Computed values

GaAlAs2 (P-4m2) with Cd on 12.5% of the Al sites (1.4×10²¹ cm⁻³), ordered alloy, periodic array of neutral dopants, at the undoped r2SCAN lattice, no spin-orbit coupling by LAK on r2SCAN geometries (remark: not checked against measurements) → fraction of spectral weight remaining in the unfolded band at the Fermi surface (FS) 66 %, contribution of cadmium orbitals to the band on the Fermi surface (FS) 7.5 %, band weight on replaced host atom (undoped, at FS) 1.1 %
MgZnO$_2$ (Pmc21) with 12.5% of the Mg sites occupied by In (2.6×10²¹ cm⁻³), ordered alloy, periodically repeated neutral dopants, lattice constants fixed at the undoped r2SCAN values, no SOC by TASK on r2SCAN geometries (remark: not checked against measurements) → fraction of spectral weight remaining in the unfolded band at the Fermi surface (FS) 60 %, contribution of indium orbitals to the band on the Fermi surface (FS) 26 %, band weight on replaced host atom (undoped, at FS) 0.8 %